Simulation summary

Ba2ZnNAs (space group P21/m), neutral As interstitial, 30-atom cell, from the pure elements; vdW-DF3-opt1 (remark: doubtful: it includes the strain energy of another functional's geometry); E_form 1.4 eV
orthorhombic Al₅AsP₂Sb₂ (space group Imm2), neutral point defect As_P, pure-element reservoirs, 70-atom supercell; PBEsol; E_form 0.2 eV
orthorhombic Se (space group P2₁2₁2₁), neutral point defect Liᵢ, pure-element reservoirs, 32-atom supercell; rVV10; E_form -1.5 eV
tetragonal Ca₂Cu₃Ga₄Zn (space group P4̄m2), neutral point defect Ca_Ga (site 2 of 3), pure-element reservoirs, 30-atom supercell; MACE-MPA-0 (machine-learned potential); E_form 1.1 eV